DFT results

NaRuPb2O6 (P21/c) by GGA-PBEsol (remark: doubtful) => lowest Γ-point phonon frequency excluding acoustic modes (imaginary reported as negative) 46.33 1/cm
LaTaGe (P4/nmm) by MACE-MPA-0 (machine-learned potential) => lowest Γ-point phonon frequency excluding acoustic modes (imaginary reported as negative) 69.44 1/cm
monoclinic MnTiVS4 (Cm) by GGA-PBEsol => lowest Γ-point phonon frequency excluding acoustic modes (imaginary reported as negative) 164.5 1/cm
trigonal BaRuPtO6 (P312) by MACE-MPA-0 (machine-learned potential) => lowest Γ-point phonon frequency excluding acoustic modes (imaginary reported as negative) 72.58 1/cm
orthorhombic InAu3Sn (Pmmn) by GGA-PBEsol => lowest Γ-point phonon frequency excluding acoustic modes (imaginary reported as negative) 32.31 1/cm
tetragonal Ru2PtAl3 (P4/mmm) by GGA-PBEsol => lowest Γ-point phonon frequency excluding acoustic modes (imaginary reported as negative) 89.06 1/cm
monoclinic La3Al4Ge2 (C2/m) by PET-OMat-S (machine-learned potential) => lowest Γ-point phonon frequency excluding acoustic modes (imaginary reported as negative) 57.24 1/cm
tetragonal W3MoCr2 (P4/mmm) by PET-OMat-S (machine-learned potential) => lowest Γ-point phonon frequency excluding acoustic modes (imaginary reported as negative) 88.82 1/cm